Computed values

crystal & symmetry & system & method & remark & surface energy [J/m2] \\
\hline
rhombohedral Co6 Nb1 Ta6 & R3̄m, No. 166 & (101̄1) surface plane, 8.4 Å film & DFT (r2SCAN) & - & 3.2 \\
monoclinic Al1 Ga3 In1 Sb5 & Cm, No. 8 & (010) surface plane, 6.6 Å film & hybrid DFT (HSE06) & - & 0.5 \\
tetragonal Ir1 Si3 Y1 & I4mm, No. 107 & (100) surface plane, 4.2 Å film & DFT (r2SCAN) & - & 1.4 \\
fergusonite LuNbO₄ & C2/c, No. 15 & (110) surface plane, 14.0 Å film & hybrid DFT (HSE06) & - & 1.1 \\
tetragonal Al3 Au1 Y4 & P4/mmm, No. 123 & (110) surface plane, 5.0 Å film & TM & doubtful: it includes the strain energy of another functional's geometry & 1.3 \\
rhombohedral Cu2 Ni3 Ru2 & R3m, No. 160 & (112̄0) surface plane, 3.9 Å film & DFT (r2SCAN) & doubtful & 2.3 \\
cubic Ba1 Ga1 Pd1 & P2₁3, No. 198 & (001) surface plane, 10.2 Å film & HSE12 & doubtful: it includes the strain energy of another functional's geometry & 0.7 \\
hexagonal Ga3 Ni1 Ru2 Zr3 & P6̄2m, No. 189 & (101̄0) surface plane, 18.4 Å film & hybrid DFT (HSE06) & doubtful: it includes the strain energy of another functional's geometry & 2.2 \\
NaLiCuF6 & P312 & (11-20) surface, 5.0 Å film & hybrid DFT (HSE06) & doubtful: it includes the strain energy of another functional's geometry & 0.0 \\
Zr5Ti4Ir4 & I4/m & (110) surface, 22.4 Å film & HSE12 & doubtful: it includes the strain energy of another functional's geometry & 2.3 \\
trigonal B1 Mg2 & P3̄m1, No. 164 & (112̄0) surface plane, 9.4 Å film & DFT-PBEsol & - & 1.3 \\
orthorhombic Co1 Mn1 O4 & Imma, No. 74 & (110) surface plane, 6.0 Å film & DFT (r2SCAN) & - & 1.2 \\
Ti2Ni2CuAl5 & P4/mbm & (100) surface, 17.4 Å film & DFT (r2SCAN) & - & 2.1 \\
orthorhombic Cl1 O2 Sb1 Sr1 & Cmcm, No. 63 & (100) surface plane, 8.5 Å film & DFT (r2SCAN) & - & 0.9 \\
tetragonal Hf1 Mo1 Ni1 Ti1 & P4mm, No. 99 & (110) surface plane, 11.2 Å film & vdW-DF-C09 & - & 2.6 \\
hexagonal C1 Hf2 Sb1 & P6₃/mmc, No. 194 & (112̄0) surface plane, 6.8 Å film & rev-vdW-DF2 & doubtful: it includes the strain energy of another functional's geometry & 2.0 \\